ethyl-to-ethylene step CpRu(CO)2Et* → CpRu(CO)2(C2H4)* + H* on Ru(101̄5) with a precoverage of 8.9 CO per square nanometre, slab area 1.69 × 10⁻¹⁴ cm² per cell; rev-vdW-DF2 (remark: this method missed its lab check on clean surfaces' barriers; any barrier to entering the layer is left out); apparent activation energy relative to the gas-phase reactant -1.33 eV
the reaction AlH3(N(CH3)3)* → AlH3* + N(CH3)3* on Al/Ir-terminated IrAl(110) precovered with 6.8 Cl per nm², 1.02 nm² cell; rev-vdW-DF2 (remark: this method missed its lab check on clean surfaces' barriers); transition-state energy relative to that on the clean surface, both referenced to the gas phase 0.42 eV
Ga on Hf's site near the interface of amorphous HfO2 on amorphous In3GaZn2O8, 1.9 Å into the amorphous HfO2 from interface 1, at a site bonded to 8 O; TASK (remark: one site in one model; includes a wider rearrangement of the stack; involves a charge at which the stack's own anions bond to each other; not converged with the cell's size; the same calculation in HSE06 missed its lab check); (+1/-1) charge transition level above the VBM of amorphous In₃GaZn₂O₈ 0.22 eV
cubic gallium phosphide, Cu_Ga, charge -1, spin 1/2, about C1 symmetry, nucleus: Cu with 4 P at 2.29 to 2.30 Å, part of the defect and with the most spin; DD-PBE0 on HSE06 geometries (remark: not checked against measurements; rough, as it's sensitive to the k-mesh); nuclear quadrupole coupling constant e²qQ/h of ⁶³Cu -45.6 MHz
HfB2 (P6/mmm), Rh on Hf's site, rich limits set by the pure elements or spontaneous vacancies, ignoring other compounds; optB86b-vdW on r2SCAN geometries (remark: not checked against measurements; may not be converged with the cell's size); heat of solution of bulk rhodium at the Hf-rich limit 4.74 eV; heat of solution of bulk rhodium at the B-rich limit 1.62 eV
niobium nitride (P6̄m2), Ti impurity, chemical-potential range limited by precipitation of the pure elements or by vacancies forming spontaneously, without other compounds as competing phases; PBEsol on r2SCAN geometries (remark: not checked against measurements; this route is in doubt); equilibrium activation energy for diffusion by the interstitial mechanism, relative to its most stable site (Nb-rich limit) 11.57 eV; equilibrium activation energy for diffusion by the interstitial mechanism, relative to its most stable site (N-rich limit) 14.23 eV
rutile TiO2 with 1 P for Ti and 1 N for O in 16 formula units, lowest arrangement found, stress-free, space group Cm, the ideal rutile cell's axes a ≤ b; r2SCAN+rVV10 (remark: not checked against measurements; the rutile cell is partly reconstructed; the rutile cell can't hold a distortion that may lower it; the cell is polar, so this may be a frozen ferroelectric's response; undoped rutile TiO2 comes out much too soft; includes local shifts around the defects); polarization estimated from nominal ionic charges 32.0 μC cm⁻²
amorphous indium-gallium oxide (1:5 In:Ga), O atom (neighbours Ga at 1.93 Å (which has 5 O), Ga at 1.96 Å (4 O), In at 2.10 Å (6 O), In at 2.28 Å (6 O); 3.58 Å from the defect) at an O vacancy (charge +2; the missing O was bonded to 3 Ga; nearest metals Ga at 1.6 Å, Ga at 2.4 Å, Ga at 3.1 Å, In at 3.3 Å and Ga at 3.6 Å); r2SCAN with half a core hole (remark: such values missed their lab check; a learned potential made the glass; includes a lasting rearrangement of the glass); ΔE_onset (O K-edge XAS, relative to the same atom without the defect) 0.02 eV; change in oxygen K-edge X-ray absorption centroid energy from that of the same atom without the defect -0.24 eV
amorphous phase of InGaZnO₄ (3 K/ps quench), O atom (bonded to 2 In and 1 Ga; 2.71 Å from the defect) at an O vacancy with one H 3.6 Å away (charge -1; as H on metal; the missing O was bonded to 2 In and 1 Zn; the metals nearest to the vacant site are Zn at 1.4 Å, Ga at 1.5 Å, In at 2.4 Å, Zn at 2.9 Å and Zn at 3.5 Å); LAK on r2SCAN geometries (remark: such values missed their lab check; a learned potential made the glass; metals trap two of the electrons, and in HSE06 such forms are almost never as stable as charge +1); ¹⁷O quadrupole coupling constant (C_Q) 5.39 MHz
the reaction Rh(Me-amd)(CO)2* → Rh(CH3NC(CH3)NCH2)(CO)2* + H* on Rh(111) precovered with 6.4 CH3 per nm², 1.57 nm² cell, Me-amd: N,N'-dimethylacetamidinate; harmonic transition-state theory on optB88-vdW//rev-vdW-DF2 (remark: the same calculation in rev-vdW-DF2 missed its lab check on clean surfaces' barriers; any barrier to entering the layer is left out; may be too fast, as any rise to the separated fragments isn't counted); common logarithm of the reaction probability per surface collision from the gas phase at 300 °C, layer blocking not included 0.0
H-terminated Si₀.₅Ge₀.₅(100)-(2×1) with one H per dimer atom, etch step (*Ge)(*Si)Si(OH)2 + H2O(g) + H2O(g) → (*Si)Si(OH)3 + *GeH + H2O(g) (H2O breaking the Si-Ge back bond, with a second H2O as the proton's relay; once the site has reacted with 1 H2O), Si with initial-state bonds to O at 1.64 and 1.65 Å, to Si at 2.36 Å and to Ge at 2.40 Å, 2.40 Å bond cleaving, in a 1.22 nm² cell; HSE06-D3(BJ)//r2SCAN+rVV10 (remark: its k-points omit Γ, so the gap may be too wide; one random arrangement of the alloy); E_LUMO of the reacted slab (E_vac = 0, any gas product removed) -3.21 eV
bare Ir(111), band of the antisymmetric C-H stretch of CH2 bonded to C and Zn (mixed with the antisymmetric C-H stretch of CH3 bonded to C; one mode per cell) at the reacting site before the step ZnEt* → Zn* + Et* (earlier: ZnEt2 dissociates at its bond to Et), 1.0 nm² cell; GGA-PBEsol (remark: not checked against measurements); surface-normal component of the infrared intensity per cell 0.0 km/mol
Si on C's site near the interface of SiO2 on 4H-SiC(11-20), 3.8 Å into the 4H-SiC from interface 1, at a site bonded to 4 Si; r²SCAN (remark: one site in one model; the same calculation in HSE06 missed its lab check); thermodynamic transition level ε(+1/0) relative to the 4H-SiC valence band maximum 0.05 eV
rock salt-type AlN:Mg,Ge (12.5% Mg, 12.5% Ge, relative to all cations), 0 GPa, Al₃₆Mg₆Ge₆N₄₈ quasirandom supercell, single configuration; r²SCAN (remark: not checked against measurements); a 4.086 Å
reaction SiCl₃N(C(CH₃)(NCH(CH₃)₂))(CH(CH₃)₂)* → SiCl₂N(C(CH₃)(NCH(CH₃)₂))(CH(CH₃)₂)* + Cl* on Ni/Si-terminated NiSi(010) (axes b < a < c); r2SCAN+rVV10//rev-vdW-DF2 (remark: the same calculation in rev-vdW-DF2 missed its lab check; a lower, chelated state may have been missed); forward activation barrier from the adsorbed reactant 0.61 eV
fluorinated anatase TiO₂(101) (10.3 F nm⁻²), reaction Ti(NMe2)2* + 2 F* → Ti vacancy + TiF2(NMe2)2(g) at a top Ti atom (originally bonded to 4 O and 2 F), periodic surface cell, 1.16 nm² in area; ωB97M-V//r2SCAN+rVV10 (remark: not checked against measurements; a state may be metastable); desorption energy of the etching product 3.99 eV
cubic BAs (F-43m), Ir on B's site; DD-RSH-CAM (remark: unreliable, as a larger cell changes the relaxation energy greatly); lattice reorganization energy λ (e⁻ capture, initial q = +1) 0.33 eV; mean phonon energy Eph for capture of an electron by the +1 charge state 32 meV
α-cristobalite SiO2(101) with 4.9 single silanols per nm², surface O atom (bonded to Si, and to Ga of the adsorbate; accepting an H bond from O; 0.4 Å below the adsorbate-free surface's top heavy atom) beside the adsorbed product of the step O-GaEt2* + O3 → O-GaEt(CH2CH2-OOOH)* (earlier: GaEt3 binds at O-H and loses Et as C2H6), coverage 0.61 per nm²; PBEsol ΔSCF on r2SCAN+rVV10 geometries (remark: its lab check passed, but had no case like this; the product may have lower forms); O 1s core ionization energy (relative to the vacuum level of the surface with no adsorbate, calibrated using one experimental peak) 536.63 eV; ΔEB(O 1s) relative to the substrate line -1.32 eV
2×1-reconstructed diamond(001) surface, otherwise fully H-terminated, reaction H(g) + SiH3* → SiH2* + H2(g) (abstraction by a radical) at a surface C atom, neighbouring C capped by H, 1.01 nm² simulation cell; ωB97M-V//r2SCAN+rVV10 with a CCSD(T) cluster correction (remark: r2SCAN+rVV10 missed its lab check on barriers; no saddle was found); Ea,overall incl. desorption (largest energy increase from any state to a later one) 0.06 eV
near-interfacial silicon vacancy in a SiO₂/Si₀.₇₅Ge₀.₂₅ heterostructure ((001) orientation, Si₀.₇₅Ge₀.₂₅ strained in plane to match silicon), 5.0 Å deep in Si₀.₇₅Ge₀.₂₅ from interface 1, site coordinated by 1 Ge and 3 Si; HISS (remark: one site in one model; a nearby site is lower; a lower state of another sort isn't counted; not converged with the cell's size; the same calculation in HSE06 missed its lab check); Fermi level position above the Si₀.₇₅Ge₀.₂₅ VBM where the stable charge state changes between +1 and 0 0.41 eV; Fermi level position above the Si₀.₇₅Ge₀.₂₅ VBM where the stable charge state changes between 0 and -1 0.36 eV
amorphous In-Ga oxide (In:Ga = 1:2), O atom (bonded to 3 Ga; 3.82 Å from the defect) at an O vacancy (charge 0; the missing O was bonded to 3 Ga; nearest metals Ga at 1.5 Å, In at 2.2 Å, Ga at 2.8 Å, Ga at 2.9 Å and Ga at 3.4 Å); HSE06 on r2SCAN geometries (remark: such values missed their lab check; a learned potential made the glass); ¹⁷O quadrupole coupling constant (C_Q) 6.00 MHz
S substituting for Si at the coincidence interface of tetragonal MoSi2(110) with Ta-terminated WC-type TaN(0001), one solute atom per 0.71 nm², matched at 4:9 surface cells, rotated by 0.1°, TaN strained by 2.8% and 2.5%; r²SCAN (remark: not checked against measurements; an idealized interface, with no sites tried inside the TaN; the host has moments that may be an artifact; the conductor would break within itself first); energy to move a solute from a substitutional site in bulk MoSi₂ to the MoSi₂ fracture surface (negative if bound) -2.59 eV
amorphous-phase In₂O₃, In atom (bonded to 6 O; 3.94 Å from the defect) at an O vacancy (charge +2; the missing O was bonded to 3 In; nearest metals In at 2.2 Å, In at 2.4 Å, In at 2.6 Å, In at 3.0 Å and In at 3.4 Å); r²SCAN (remark: not checked against measurements; a learned potential made the glass; without the cell's charged background, about 0.2 eV higher per unit of positive charge; with the core hole its sign may differ); initial-state contribution to the In 1s binding energy shift from the average over In atoms in the defect-free film 0.15 eV; ΔEB(In 1s, initial state) with respect to the same site in the defect-free cell -0.09 eV
Si(100)(2×1) with H–Si–Si–H dimers after replacement of H by I to a coverage of 0.8 × 10¹⁴ atoms/cm², recoil ejection of SiI from the surface, center-of-mass impulse on SiI along the outward normal, with its Si atom 2.29 Å below the highest atom and 3 Si-Si bonds to the substrate, cell area 1.18 nm², T = 0 K; r²SCAN (remark: this method missed its lab check on differences between elements' cohesive energies); frozen-geometry removal energy E_rem of neutral SiI 6.42 eV
inward diffusion of N at the ferromagnetic Co(0001) surface, the most weakly bound atom of an adsorbed layer of 10.5 N atoms/nm² (5 per cell), with the others left on the surface, from its most stable site up to 2.15 Å deep to that 2.15 to 4.3 Å deep; r2SCAN+rVV10 on rescaled rev-vdW-DF2 geometries (remark: not checked against measurements; metastable, as a structure with another adatom moved lies lower); overall barrier height excluding zero-point energy 1.62 eV
CH₂CHCH* fragmentation step giving CH₂CH* + CH* on a TiN(100) slab with an N/Ti mixed termination; harmonic transition-state theory on RPBE//rev-vdW-DF2; log10(k1/s⁻¹), forward step, T = 200 °C -7.2; log10(k1/s⁻¹), forward step, T = 300 °C -3.8; log10(k1/s⁻¹), forward step, T = 400 °C -1.3; log10(k_rev/s⁻¹) at 300 °C, per site at unit coverages 6.6
free-standing ZrO₂ slab (parent phase: polar orthorhombic Pca21, orientation: (010), cation layers: 5), polar along c, both faces bare; r2SCAN+rVV10 (remark: not checked against measurements; it may have no barrier to the lower form; only metastable); surface stress f along the 5.08 Å cell axis (f > 0 for tension) 0.43 N/m; in-plane surface stress normal to the 5.08 Å lattice vector (positive = tensile) 3.49 N/m; absolute shear surface stress along the 5.08 Å lattice vector 3.20 N/m
β-Si₃N₄(0001) covered with NH₂ (6.0 nm⁻²) and NH (6.0 nm⁻²), band of the wag of NH2 bonded to two Si (one mode per cell) at the reacting site after the step N-MoF5* + N2H4 → N-MoF4(NHNH2)* + HF (earlier: MoF6 binds at N-H and loses F as HF; one surface proton had also moved), computational cell 1.5 nm² in area; r2SCAN+rVV10 (remark: not checked against measurements; the product may have lower forms); surface-normal component of the infrared intensity per cell 4.8 km/mol
amorphous Ga-Zn oxide (Ga:Zn = 5:1), Ga atom (neighbours O at 1.82, 1.84 and 1.85 Å; H at 1.62 Å; nearest metal Ga at 3.11 Å; 1.62 Å from the defect) at an O vacancy holding one H (charge -1; as H on metal; the missing O was bonded to 3 Ga; nearest metals Ga at 1.8 Å, Ga at 1.8 Å, Ga at 2.5 Å, Ga at 3.4 Å and Ga at 3.7 Å); HSE06 ΔSCF on r2SCAN geometries (remark: not checked against measurements; a learned potential made the glass; metals trap two of the electrons; without the cell's charged background, about 0.2 eV higher per unit of positive charge); Ga 2p BE shift vs. mean Ga BE of the defect-free film -0.04 eV
transition state of the gas-phase protolysis Rh(MeCp)(chd) + HCOOH → Rh(HCOO)(chd) + MeCpH, singlet path; MeCpH: 1-methylcyclopentadiene, chd: 1,3-cyclohexadiene; ωB97X-D3(BJ); imag. freq. (abs. value) 1526 cm-1; sum of Hirshfeld charges on the atoms of the first reactant 0.14 e
BN (F-43m), Pd on B's site; HSE (remark: less sure for a partly filled d or f shell; the host's gap may be too narrow); E(2+/1+) - E_VBM 0.31 eV; E_CBM - E(2+/1+) 5.48 eV; E(1+/0) - E_VBM 1.26 eV; E_CBM - E(1+/0) 4.53 eV; E(0/1-) - E_VBM 3.25 eV; E_CBM - E(0/1-) 2.54 eV
Ti-doped zinc-blende ZnO (4.17% of cation sites) with 4.17% compensating cation vacancies, 0 GPa, Zn₄₄Ti₂O₄₈ quasirandom supercell, single configuration; r²SCAN (remark: the same calculation in HSE06 missed its lab check); calculated Eg (counting any defect levels) 1.12 eV